Simulation summary

PBEsol predicts that the band of the Si-O stretch of O bonded to Mo and Si (mixed with the symmetric Mo-O stretch of O bonded to Mo; Mo-O stretch of O bonded to Mo and Si; one mode per cell) at the reacting site after the step O-SiMe3* + MoO2Cl2 → O-MoO2Cl* + SiMe3Cl (earlier: SiMe3(NMe2) binds at O-H and loses NMe2 as HNMe2) on low-cristobalite SiO2(101) (single-silanol coverage: 4.9 nm⁻²) (1.6 nm² cell) (remark: not checked against measurements; the product may have lower forms) has an infrared intensity per cell for polarization perpendicular to the surface of 250 km/mol.